Calculated properties

Crystal & Symmetry & System & Method & Remark & Result \\
\hline
gas-phase reaction CFCOH → CFCO + H & - & - & a collision-limit estimate on ωB97M(2)//PBE0-D3(BJ) with Lindemann falloff & not checked against measurements & log10 of an upper bound on the rate constant in s⁻¹ at 300 °C, in 100 Pa of N2 -11.5 \\
non-crystalline In-Zn oxide of metal composition In:Zn = 1:1 & - & Zn atom (bonded to 4 O; 2.52 Å from the defect) at interstitial H (charge -1; as a hydroxyl; nearest metals Zn at 2.5 Å, In at 2.6 Å, In at 2.7 Å, Zn at 2.8 Å and In at 2.8 Å) & r2SCAN & not checked against measurements; a learned potential made the glass; it may ionize in a larger cell; metals trap two of the electrons, and in HSE06 such forms are almost never as stable as charge +1; includes a lasting rearrangement of the glass; without the cell's charged background, about 0.2 eV higher per unit of positive charge; with the core hole its sign may differ & Zn 1s BE shift (initial state only) vs. mean Zn BE of the defect-free film 0.28 eV; initial-state Zn 1s core-level binding energy shift relative to the same atom in the defect-free structure -0.05 eV \\
HfO2 in the tetragonal P42/nmc structure with Y replacing 6.25% of the cations, charge-balanced by vacancies on 1.56% of the O sites & - & 0% biaxial strain relative to the polar phase's (001) plane, lowest-energy orientation for this phase, one Hf30Y2O63 SQS cell & r2SCAN+rVV10 & the tetragonal cell is distorted, and is tetragonal only on average & average transverse effective charge Z*T of Y 3.96 e; average transverse effective charge Z*T of Hf 5.19 e; average transverse effective charge Z*T of O -2.60 e \\
cubic boron nitride & F-43m & In substituting for B at an intrinsic stacking fault (ISF) on (111), net charge 0 e & PBEsol on r2SCAN geometries & not checked against measurements & E_seg at the site nearest the fault plane, negative for binding -0.527 eV \\
cubic Li2IrIn & F-43m & - & r2SCAN & not checked against measurements & ρ₀ × λ, isotropic constant electron mean free path 11.5 ×10⁻¹⁶ Ω m² \\
NbClF4···SiH2ClF product complex formed by gas-phase ligand exchange between NbF5 and SiH2Cl2 & - & singlet spin state & ωB97X-D3(BJ) & - & entropy with respect to the infinitely separated reactants (298 K, 1 bar) -150.2 J/(mol K); net charge of the first reactant fragment from Hirshfeld population analysis -0.04 e \\
Bi_5 adsorbed on the (2×2) O(hcp)/Ru(0001) surface at 0.25 ML O coverage & - & energetically best mounded or standing shape & r2SCAN+rVV10 & the slab's magnetism may be an artefact & shortest intracluster Bi–Bi distance 3.11 Å; shortest interatomic distance to O in the surface 2.70 Å; Bader net charge on the supported cluster (positive = electron-deficient) 1.20 e; Hirshfeld-partitioned net spin moment on the supported cluster 0.0 μB; E_adh (vs. isolated cluster at its as-adsorbed geometry, positive if bound) 10.27 eV \\
Zr-substituted perovskite SrTiO3 (1 Zr on Ti sites per 4 formula units) & - & (110) film biaxially strained by 0%, space group P1, axes apc ≤ bpc, single-domain state at 0 K, mechanically clamped & PBEsol & the same calculation in r2SCAN+rVV10 missed its lab check; for one orientation of the dopants; seems to include a switch that may be irreversible; the cell is polar, so this may be a frozen ferroelectric's response; omits the quantum motion that keeps real SrTiO3 non-polar & out-of-plane εr between E = −1 and +1 MV/cm 249; induced polarization along the film normal at E = 1 MV/cm (stiffer bias polarity) 5.70 μC/cm2; out-of-plane Wst at 1 MV/cm (stiffer field polarity) 2.71 J/cm³ \\
Ni(tmeda)Cl adsorbed on Al/Ni-terminated NiAl(110) & - & tmeda: tetramethylethylenediamine & optB88-vdW//rev-vdW-DF2 & the same calculation in rev-vdW-DF2 missed its lab check; some starts fell apart, so it may be short-lived & E_f [Ni(s)/CH4(g)/NH3(g)/HCl(g)/H2(g) references] 3.31 eV \\
diamond cubic silicon & - & Ni_Si, charge -1, spin 1/2, about Cs symmetry, nucleus: Si with 4 Si at 2.35 to 2.36 Å, 3.85 Å from the atom with the most spin, mean of 2 alike & PBEsol on HSE06 geometries & not the lowest state that a search found; the ground state is unsure; the isotropic part lacks core polarization & Si-29 contact hyperfine constant -25.8 MHz; axial component b of the ²⁹Si hyperfine tensor (A∥ = a + 2b) -3.47 MHz \\
an intermediate of the gas-phase ligand exchange B(CH3)3 + AlH3 → BH(CH3)2 + AlH2(CH3) & - & singlet, with both the old and the new bonds & ωB97X-D3(BJ) & - & distance between the Al and C atoms that become bonded in the reaction 2.12 Å; Mayer bond order of the Al–C bond formed in the reaction 0.48 \\
hexagonal aluminum nitride & P63mc & wurtzite-type, uniaxial deformation normal to (10-10) without Poisson relaxation & r2SCAN & - & volume strain εV in tension at ε = 1.2% 1.2 %; volume strain εV in tension at ε = 3% 3.0 %; volume strain εV in tension at ε = 6% 6.0 %; volume strain εV in tension at ε = 9% 9.0 %; volume strain εV in tension at ε = 12% 12.0 %; volume strain εV in tension at ε = 15% 15.0 % \\
amorphous indium gallium zinc oxide with an atomic ratio of In:Ga:Zn = 1:3:2 & - & Ga atom (bonded to 4 O; 2.39 Å from the defect) at an O vacancy holding two H (charge +2; as one H on metal and a hydroxyl; the missing O was bonded to 2 Ga and 1 Zn; nearest metals Ga at 1.9 Å, Ga at 2.0 Å, Zn at 2.9 Å, Ga at 3.3 Å and Ga at 3.3 Å) & r2SCAN & such values missed their lab check; a learned potential made the glass & ⁷¹Ga QCC (C_Q) 15.0 MHz; asymmetry parameter η of the electric field gradient tensor 0.34 \\
FSG (SiOF) with 7 at.% F (modeled as Si36F8O68) & - & one HF molecule, at the bottleneck of one simulation cell, within a ring of 7 Si and 7 O, centered 2.06 Å from the nearest atom of the unperturbed glass, shortest contact H···O 1.77 Å & rev-vdW-DF2 on r2SCAN+rVV10 geometries & not checked against measurements; the glass is a bond-switching model & activation energy of permeability (peak of the lowest-barrier path across the glass, gas-phase reference) 0.04 eV; migration barrier from the lowest-energy site to the highest saddle point on the most favorable path through the glass 0.46 eV \\
the reactant complex of the gas-phase abstraction Ru(CH3)Cp(CO)2 + H → Ru(CH2)Cp(CO)2 + H2 & - & doublet & PBE0-D3(BJ)//ωB97X-D3(BJ) & not checked against measurements & enthalpy relative to the separated reactants at 298 K -0.5 kJ mol⁻¹ \\
non-crystalline In2O3 & - & O atom (bonded to 3 In at 2.07 to 2.13 Å), quenched sample no. 1, free of defects & r2SCAN with semicore states & such values missed their lab check; a learned potential made the glass & C_Q(¹⁷O) 3.88 MHz \\
gaseous Mo(CF3)Cl5 & - & name: pentachloro(trifluoromethyl)molybdenum & binary-encounter-Bethe (BEB) theory on Hartree-Fock orbitals with an ωB97M-V threshold & not checked against measurements; Hartree-Fock's electronic state may differ from DFT's & σ_max (total electron-impact ionization) 21.9 Å²; electron energy at which the ionization cross section peaks 83 eV \\
unsupported 8-cation-layer (101) slab cleaved from ferroelectric o-Hf0.5Zr0.5O2 (Pca21) & - & polar axis c, Hf and Zr in alternate planes, with 1 × (O replaced by N on the positive face and H⁺ added on the negative face) per 37 Å² cell & one-shot HSE06 on r2SCAN+rVV10 orbitals and geometries & not checked against measurements; sensitive to the arrangement of H; the k-mesh can miss a band edge & Eea relative to the bulk conduction-band edge (positively polarised face) 1.46 eV; EA (bulk band edge, negative polar face) 1.08 eV \\
wurtzite zinc oxide & - & Li_i, chemical potentials referenced to the elemental phases & HSE06 & a lower state may be missing; not checked against measurements & midgap formation energy -1.56 eV; preferred defect charge q with the electron chemical potential at mid-gap 1 e; formation energy at the VBM for charge state +1 -2.83 eV \\
Ni in place of one Cu atom 3.6 Å below the Cu(100) surface & - & - & rev-vdW-DF2 & - & height of Ni relative to the top atomic plane of the clean surface -3.57 Å; off-site displacement of Ni 0.01 Å; closest nickel–copper contact distance 2.53 Å; Ni Bader charge -0.08 e; maximum displacement of the host atoms 0.02 Å \\
gas-phase electron-impact dissociative ionization e + RuCl2(CO) → RuCl2⁺ + CO + 2e & - & - & CCSD(T)//ωB97X-D3(BJ) & not checked against measurements & reaction threshold energy from thermochemistry at 0 K 10.98 eV \\
monoclinic zirconia & - & Fe_Zr, charge 0, spin 2, about C1 symmetry, nucleus: O with 3 Zr at 2.10 to 2.20 Å and 1 Fe at 2.31 Å, 2.31 Å from the atom with the most spin & r2SCAN on HSE06 geometries & the ground state is unsure & electric quadrupole interaction constant eQV_zz/h of O-17 -1.37 MHz; Voronoi spin population of the atom 0.059 electrons \\
solution reaction HBr + Ti(OH)3(OTi(OH)3) → TiBr(OH)3 + Ti(OH)4 (solvent: water) & - & 1 mol dm⁻³ in pure water, undissociated forms, no explicit solvent & ωB97M-V/SMD//B3LYP-D4 & checked against only a few measurements & free-energy change ΔG from reactants to products at 25 °C -25.1 kJ mol⁻¹; change in electronic energy on reaction -16.0 kJ mol⁻¹ \\
FeCp2 adsorbed on hydroxylated α-Al2O3(0001), with 15.3 bridging OH per nm² & - & intact molecule, surface coverage 0.73 nm^-2 & ωB97M-V//r2SCAN+rVV10 & not checked against measurements & Ead (negative values indicate attraction to the surface) -0.80 eV \\